First-principles data

crystal; system; method; remark; overall reaction energy per atom removed [eV]
β-ZrF4(100) with one extra ZrF4 unit; reaction Zr* + 4 F* + 2 SiH4(g) → ZrH2F2(g) + 2 SiH3F(g) at the added Zr atom (originally bonded to 6 F), 1.54 nm² supercell; ωB97M-V//r²SCAN+rVV10; r2SCAN+rVV10 missed its lab check on which materials etch; 4.20
α-AlF3(01-12) (CN = 5 site); reaction Al* + 3 F* + DME(g) → Al vacancy + AlF3(DME)(g) (DME = 1,2-dimethoxyethane) at a top Al atom (originally bonded to 5 F), 1.92 nm² supercell; RPBE//r²SCAN+rVV10; not checked against measurements; 2.33